First-principles data

crystal; system; theory; remark; ΔEB(In 3d) relative to the In average in the defect-free film (mean of 16 sites) [eV]; lowest In 3d core-level shift among 16 sites, relative to the mean In 3d binding energy of the defect-free film [eV]; In 3d core-level binding energy shift relative to the In average in the defect-free film (maximum over 16 sites) [eV]; 1σ spread of the In 3d core-level binding-energy shift over 16 sites [eV]; In 3d core-level shift (CLS) averaged over the 10 sites with 5 O as bonded neighbours and referenced to the mean In binding energy in the defect-free film [eV]; In 3d core-level shift (CLS) averaged over the 6 sites with 6 O as bonded neighbours and referenced to the mean In binding energy in the defect-free film [eV]
amorphous-phase InGaZnO4; random atom, pristine; r2SCAN ΔSCF; "not checked against measurements; a learned potential made the glass"; -0.02; -0.37; 0.58; 0.29; -0.06; 0.03